First-principles data

orthorhombic silicon disulfide by PBE+D3(BJ) => electron effective mass m* 0.91 m0
Sb2SeTe2, sheet, two layers, parallel, Te over Te by PBE+D3(BJ) => adhesion energy between the two layers 0.448 J m⁻²